(-111) facet of monoclinic ZrO₂, bare before replacement of O by 2 Br at 5.3 nm⁻², recoil ejection of ZrBr2 from the surface, outward-normal kick to the whole ZrBr₂ group, 2 Zr-O and 2 Zr-Br bonds to the surface, Zr 1.93 Å below the highest atom, 1.33 nm² cell, 0 K | DFT-r2SCAN | mean length of its Zr-O bonds to the surface (before the kick) 2.09 Å | mean length of its Zr-Br bonds to the surface (before the kick) 3.10 Å | mean Zr-Br bond length within the group (before the kick) 2.50 Å | total Bader charge of the group (before the kick) 1.23 e | Bader charge of the kicked Zr (before the kick) 2.34 e | mean Bader charge of the Br bonded to it (before the kick) -0.61 e